DFT results

formula; symmetry; case; theory; average DOS within approximately ±0.2 eV of the Fermi level [states/eV per atom]
monoclinic Ni₄SiPd₃; Pm; spin polarisation off; DFT (LDA); 1.296